Computed values

* CuCe4Na4Rb7F24 [No. 1]: r2SCAN+U bulk elastic modulus 34 GPa
* RuNb4Ta4 [No. 139], (332) face: r2SCAN meta-GGA surface energy γ 2.8 J/m2
* Gd3Pt4Zn4 [Immm]: r2SCAN meta-GGA (remark: the magnetic order is undecided) net magnetization 2.0 μB per atom
* InSiS3 [No. 162]: HSE06 hybrid DFT computed energy gap 2.0 eV
* Au3Ca2 [No. 71], (112) face: r2SCAN meta-GGA surface energy γ 0.7 J/m2
* γ′-GaNi3: OFR2 computed energy gap 0.0 eV; vs experimental value: band gap 0 eV (Cu3Au type, a metal, no gap)
* AgSb15Si16Te48 [No. 146]: r2SCAN+rVV10 formation energy from the elements -0.1 eV/atom
* Cd2MgSe2S [No. 9]: TASK computed TASK lowest direct band gap minus fundamental band gap 0.00 eV
* NaCuTe [P4/nmm]: r2SCAN+rVV10 computed energy gap 1.3 eV
* AlZnAsSe [No. 160], (11-20) face: r2SCAN meta-GGA VBM depth below vacuum 5.8 eV
* RhFeZnO4 [No. 74]: r2SCAN+U formation energy from the elements -1.5 eV/atom
* TiSc16Ca7Se32 [No. 12]: HSEsol cell volume per atom 24 Å³/atom
* Cu2CdGeSe3S [Cm], (010) surface: r2SCAN meta-GGA surface energy γ 0.5 J/m2
* Sc3Ge4 [No. 63], point defect He_i: r2SCAN meta-GGA binding energy (BE) of one additional He atom -2.19 eV, excess volume of the cell with one added He atom over the pristine cell 7.6 Å^3, He-induced change in net cell magnetic moment (one atom added) 0.00 Bohr magnetons
* Sn2BaS3 [No. 11], point defect H_i: r2SCAN+rVV10, against HSE06's band edges depth ΔE of the deepest defect level from the closer of E_c and E_v 0.81 eV, donor energy level below the bottom of the conduction band 0.81 eV, acceptor ionization energy 1.04 eV, E_f(H_i⁺, E_F = E_VBM) 0.61 eV
* ZnNiZr4 [No. 97], (112) face, NSP calculation: r2SCAN meta-GGA surface energy γ 1.7 J/m2
* Cu2Nd4O7 [No. 12]: HSE06 hybrid DFT (remark: 4f levels left out) computed energy gap 3.2 eV
* RuBaB [No. 129]: r2SCAN meta-GGA formation energy from the elements -0.3 eV/atom
* GaNiSr2 [No. 38], (001) face, NSP calculation: r2SCAN meta-GGA surface energy γ 0.4 J/m2
* Ga3CoMg2 [No. 63]: r2SCAN meta-GGA (remark: the magnetic order is undecided) maximum local moment m_max 0.63 Bohr magnetons, spontaneous magnetization 0.06 T, absolute spin polarisation at the Fermi level 15 %, E(lowest non-FM order) − E(FM) -2 meV per magnetic atom
* Ti2Ga3 [P4/m]: r2SCAN meta-GGA computed energy gap 0.0 eV
* NdLiGeO4 [No. 60]: HSE06 hybrid DFT formation energy from the elements -2.6 eV/atom
* dipotassium disilicate (K2Si2O5) [No. 15]: HSE06 hybrid DFT computed minimum direct band gap 5.92 eV
* AlSc3B4 [No. 47]: r2SCAN meta-GGA shear modulus 141 GPa, Young's modulus 320 GPa